When the (10-10) surface of Au5CuSn6 in P-31m (12.9 Å film) is calculated with DFT (r2SCAN), the DOS near E_F (about ±0.2 eV) is 0.397 states/eV per atom.